Simulation summary

r2SCAN ΔSCF on r2SCAN+rVV10 geometries predicts that an N atom (in C6H18N3Sn; bonded to 2 C and Sn) of the adsorbed product of the step O-H* + Sn(NMe2)4 → O-Sn(NMe2)3* + HNMe2 on hydroxylated monoclinic HfO2(-111) surface (2.3 terminal OH/nm², 2.3 bridging OH/nm²) (adsorbed at a surface density of 0.76 × 10¹⁴ per cm²) (remark: its lab check passed, but had no case like this; the product may have lower forms) has a BE(N 1s) relative to E_vac of the surface prior to adsorption (single-line experimental calibration) of 402.93 eV.
r2SCAN ΔSCF on r2SCAN+rVV10 geometries gives an N atom (bonded to 2 C and Zr, and to Al of the surface) of intact adsorbed Zr(NEtMe)4 on amorphous Al2O3 with 7.2 OH per nm² (coverage 0.45 per nm²) (remark: its lab check passed, but had no case like this; one small patch, and a learned potential made the glass; the surface is metastable, as it has a lower form; at best metastable, as a reacted form is lower; a bond of the surface opens) a BE(N 1s) relative to E_vac of the surface prior to adsorption (single-line experimental calibration) of 403.34 eV.
r2SCAN ΔSCF on r2SCAN+rVV10 geometries predicts that an N atom (bonded to H and 2 C, and to Ru of the surface) of intact adsorbed HNEt2 on bare Ru(0001) (coverage 0.99 per nm²) (remark: its lab check passed, but had no case like this) has a N 1s core-level binding energy (CLBE, Fermi-level reference, aligned to one measured peak) of 399.61 eV.
RPBE ΔSCF on r2SCAN+rVV10 geometries gives an N atom (bonded to 2 C and Si) of intact adsorbed SiH2(NMe2)2 on uncovered (110) face of molybdenum (adsorbed at a surface density of 0.89 × 10¹⁴ per cm²) (remark: its lab check passed, but had no case like this) a N 1s core-level binding energy (CLBE, Fermi-level reference, aligned to one measured peak) of 398.43 eV.
r2SCAN ΔSCF on r2SCAN+rVV10 geometries gives an N atom (in H3N2; bonded to 2 H and N, and to In of the surface) of the adsorbed product of the step OH* + N2H4 → NHNH2* + H2O on bixbyite (Ia-3) In2O3 with a hydroxylated (111) face carrying bridging OH at an areal density of 3.4 nm⁻² (adsorbed at a surface density of 0.56 × 10¹⁴ per cm²) (remark: the product may have lower forms) a BE(N 1s) relative to E_vac of the surface prior to adsorption (single-line experimental calibration) of 405.18 eV.
PBEsol ΔSCF on r2SCAN+rVV10 geometries gives an N atom (bonded to 2 C and Mo, and to Si of the surface) of intact adsorbed Mo(NtBu)2(NMe2)2 on amorphous SiO2 with a surface fluorine density of 4.1 nm⁻² (adsorbed at a surface density of 0.69 × 10¹⁴ per cm²) (remark: its lab check passed, but had no case like this; one small patch, and a learned potential made the glass; the surface is metastable, as it has a lower form) a BE(N 1s) relative to E_vac of the surface prior to adsorption (single-line experimental calibration) of 405.02 eV.
r2SCAN ΔSCF on r2SCAN+rVV10 geometries predicts that an N atom (bonded to 2 C and Zr; one of 2 alike) of intact adsorbed Zr(NEtMe)4 on clean Si(100)-p(2×2) surface with asymmetric dimers (adsorbed at a surface density of 0.42 × 10¹⁴ per cm²) (remark: its lab check passed, but had no case like this; partly dissociated, with a bond stretched by over 18%) has a BE(N 1s) relative to E_vac of the surface prior to adsorption (single-line experimental calibration) of 402.86 eV.
PBEsol ΔSCF on r2SCAN+rVV10 geometries predicts that a surface N atom (bonded to 3 Al, and to Hf of the adsorbate; level with the adsorbate-free surface's top heavy atom) beside intact adsorbed Hf(NMe2)4 on pristine AlN (10-10) facet (adsorbed at a surface density of 0.59 × 10¹⁴ per cm²) (remark: its lab check passed, but had no case like this; partly dissociated, with a bond stretched by over 18%) has a BE(N 1s) relative to E_vac of the surface prior to adsorption (single-line experimental calibration) of 401.14 eV and a XPS chemical shift of N 1s from the substrate component of -0.21 eV.
PBEsol ΔSCF on r2SCAN+rVV10 geometries gives a surface N atom (bonded to 3 Si, and to Al of the adsorbate; 1.5 Å below the adsorbate-free surface's top heavy atom) beside the adsorbed product of the step AlMe2(OiPr) → AlMe(OiPr)* + Me* on bare β-Si3N4(0001) (coverage 0.67 per nm²) (remark: its lab check passed, but had no case like this; the surface is metastable, as it has a lower form; the product may have lower forms) a BE(N 1s) relative to E_vac of the surface prior to adsorption (single-line experimental calibration) of 403.05 eV and a XPS chemical shift of N 1s from the substrate component of 0.24 eV.
PBEsol ΔSCF on r2SCAN+rVV10 geometries predicts that an N atom (bonded to N, and to N of the surface) of intact adsorbed N2O on pristine GaN (10-10) facet (adsorbed at a surface density of 1.01 × 10¹⁴ per cm²) (remark: its lab check passed, but had no case like this) has a BE(N 1s) relative to E_vac of the surface prior to adsorption (single-line experimental calibration) of 404.77 eV and a XPS chemical shift of N 1s from the substrate component of 2.69 eV.
r2SCAN ΔSCF on r2SCAN+rVV10 geometries gives an N atom (in C6H19N3OTa; bonded to 2 C and Ta) of the adsorbed product of the step O-Ta(NMe2)4* + H2O → O-Ta(NMe2)3(OH)* + HNMe2 (earlier: Ta(NMe2)5 binds at O-H and loses NMe2 as HNMe2) on hexagonal La2O3(0001) hydroxylated to 10.0 OH groups/nm² (adsorbed at a surface density of 0.83 × 10¹⁴ per cm²) (remark: its lab check passed, but had no case like this; one of several forms of this termination; the surface is metastable, as it has a lower form; the product may have lower forms; a little less sure, as it converged slowly) a BE(N 1s) relative to E_vac of the surface prior to adsorption (single-line experimental calibration) of 400.87 eV.
RPBE ΔSCF on r2SCAN+rVV10 geometries predicts that an N atom (bonded to O and Co) of intact adsorbed Co(CO)3(NO) on uncovered (111) face of rhodium (adsorbed at a surface density of 1.01 × 10¹⁴ per cm²) (remark: its lab check passed, but had no case like this; at best metastable, as a reacted form is lower) has a N 1s core-level binding energy (CLBE, Fermi-level reference, aligned to one measured peak) of 400.26 eV.
r2SCAN ΔSCF on r2SCAN+rVV10 geometries predicts that an N atom (bonded to 2 C and Hf, and to Si of the surface) of intact adsorbed HfCp(NMe2)3 on clean (010) face of orthorhombic NiSi (Pnma, shortest axis b) (adsorbed at a surface density of 0.44 × 10¹⁴ per cm²) (remark: its lab check passed, but had no case like this; the thin slab distorts; the surface is metastable, as it has a lower form) has a N 1s core-level binding energy (CLBE, Fermi-level reference, aligned to one measured peak) of 399.59 eV.
r2SCAN ΔSCF on r2SCAN+rVV10 geometries gives an N atom (in C6H18AlN3; bonded to 2 C and Al; one of 2 alike) of reacted Al(NMe2)3 (inserted into a surface Ge-Si bond) on Si0.5Ge0.5(100)(2×1) surface with one hydrogen atom bonded to each end of every dimer (adsorbed at a surface density of 0.82 × 10¹⁴ per cm²) (remark: its lab check passed, but had no case like this; one random arrangement of the alloy; other products may be lower) a BE(N 1s) relative to E_vac of the surface prior to adsorption (single-line experimental calibration) of 402.07 eV.
PBEsol ΔSCF on r2SCAN+rVV10 geometries predicts that an N atom (in C6H18N3Zr; bonded to 2 C and Zr, and to Ga of the surface) of the adsorbed product of the step O-H* + Zr(NMe2)4 → O-Zr(NMe2)3* + HNMe2 on hydroxylated β-Ga2O3(010), with 5.8 terminal OH and 5.8 bridging OH per nm² (coverage 0.73 per nm²) (remark: its lab check passed, but had no case like this; the product may have lower forms) has a BE(N 1s) relative to E_vac of the surface prior to adsorption (single-line experimental calibration) of 402.79 eV.
r2SCAN ΔSCF on HSE06 geometries gives an added N atom (bonded to 2 H at 1.01 Å and 1 C at 1.43 Å; 0.6 Å into the amorphous SiO2 from the interface at the Si face (0001) of 4H-SiC) at a regular C-C bond with added NH (charge 0; 0.1 Å into the 4H-SiC from the interface at the Si face (0001) of 4H-SiC) in a stack of SiO2 on 4H-SiC(0001) and (000-1) (model 4) (remark: atoms' shifts narrowly missed their lab check; one small model of the interface; a bond of the stack has broken; the named bond stays whole, and another breaks) a binding-energy separation between the N 1s core level and the 4H-SiC VBM (calibrated with one measured line) of 397.14 eV.
RPBE ΔSCF on r2SCAN+rVV10 geometries predicts that a surface N atom (bonded to 5 Ta, and to Ti of the adsorbate; 0.6 Å below the adsorbate-free surface's top heavy atom) beside intact adsorbed TiCl4 on clean, distorted cubic TaN(100) surface (adsorbed at a surface density of 0.65 × 10¹⁴ per cm²) (remark: its lab check passed, but had no case like this; the thin slab distorts; the surface is metastable, as it has a lower form; the slab is probably too thin, so it may be 0.4 eV off) has a N 1s core-level binding energy (CLBE, Fermi-level reference, aligned to one measured peak) of 398.14 eV and a XPS chemical shift of N 1s from the substrate component of -0.31 eV.
r2SCAN ΔSCF on r2SCAN+rVV10 geometries predicts that an N atom (bonded to H, C and Si, and to Mg of the surface; one of 2 alike) of intact adsorbed SiH2(NHtBu)2 on pristine MgO (100) facet (adsorbed at a surface density of 0.71 × 10¹⁴ per cm²) (remark: its lab check passed, but had no case like this) has a BE(N 1s) relative to E_vac of the surface prior to adsorption (single-line experimental calibration) of 402.63 eV.
HSE06 ΔSCF on r2SCAN+rVV10 geometries gives an N atom (in C8H25HfN4; bonded to 2 C and Hf, and to Ge of the surface) of reacted Hf(NMe2)4 (turned into C8H26HfN4O (with H2O from the slab, on Ge and O)) on Ge(100)-(2×1), with one OH and one H on each dimer, and every OH on the same side of the row (coverage 0.78 per nm²) (remark: its lab check passed, but had no case like this; other products may be lower) a BE(N 1s) relative to E_vac of the surface prior to adsorption (single-line experimental calibration) of 403.36 eV.
PBEsol ΔSCF on r2SCAN+rVV10 geometries gives a surface N atom (bonded to 3 Ti, and to Si of the adsorbate; 0.1 Å above the adsorbate-free surface's top heavy atom) beside the adsorbed product of the step N-H* + SiH(NMe2)3 → N-SiH(NMe2)2* + HNMe2 on (111) surface of TiN with a full NH overlayer where the next nitrogen layer would lie (adsorbed at a surface density of 1.08 × 10¹⁴ per cm²) (remark: its lab check passed, but had no case like this; an idealized termination; the product may have lower forms) a N 1s core-level binding energy (CLBE, Fermi-level reference, aligned to one measured peak) of 396.61 eV and a XPS chemical shift of N 1s from the substrate component of -0.82 eV.
PBEsol ΔSCF on r2SCAN+rVV10 geometries gives an N atom (in C6H17HfN2O; bonded to 2 C and Hf) of the adsorbed product of the step O-Hf(NEtMe)3* + H2O → O-Hf(NEtMe)2(OH)* + HNEtMe (earlier: Hf(NEtMe)4 binds at O-H and loses NEtMe as HNEtMe) on ZrO2(-111) (monoclinic, hydroxylated, bridging OH at 4.5 nm⁻²) (adsorbed at a surface density of 0.75 × 10¹⁴ per cm²) (remark: its lab check passed, but had no case like this; the product may have lower forms) a BE(N 1s) relative to E_vac of the surface prior to adsorption (single-line experimental calibration) of 402.41 eV.